* corundum (Al2O3), Hg_Al, charge +1, spin 1, about C3 symmetry, nucleus: Al with 6 O at 1.83 to 2.03 Å, 2.82 Å from the atom with the most spin: DD-PBE0 on HSE06 geometries quadrupole coupling constant CQ(²⁷Al) 5.62 MHz, integrated spin magnetization in the atom's Voronoi volume -0.007 electrons
* AlN, O_N–Ti_Al complex, charge -1, spin 3/2, about C1 symmetry, nucleus: Al with 1 O at 1.80 Å and 3 N at 1.86 to 1.88 Å, 3.21 Å from the atom with the most spin: HSE quadrupole coupling constant CQ(²⁷Al) 6.88 MHz, EFG asymmetry (Vxx − Vyy)/Vzz 0.59, integrated spin magnetization in the atom's Voronoi volume 0.012 electrons, net s-electron spin within the atom's projector augmented-wave sphere 0.003 electrons, integrated p spin density inside the atomic PAW sphere 0.003 electrons, integrated d spin density inside the atomic PAW sphere 0.002 electrons
* 4H-SiC (P63mc), Al on Si's site next to Mg on Si's site, 4H polytype, charge -1, spin 1, on the hexagonal site of Si and the quasi-cubic site of Si, about Cs symmetry, nucleus: Al with 4 C at 1.96 to 1.99 Å, part of the defect, 1.96 Å from the atom with the most spin: DD-PBE0 on HSE06 geometries quadrupole coupling constant CQ(²⁷Al) 4.64 MHz, integrated spin magnetization in the atom's Voronoi volume 0.012 electrons